* the gas-phase dissociation HfMe4⁻ → HfMe3⁻ + CH3: ωB97M-V//ωB97X-D3(BJ) (remark: not checked against measurements; the ion is at best metastable) reaction energy for dissociation at 0 K 2.85 eV
* gas-phase dissociation InMe(OMe)2 → InMe(OMe) + OCH3: r²SCAN-D4//ωB97X-D3(BJ) (remark: not checked against measurements) BDE(0 K) 2.80 eV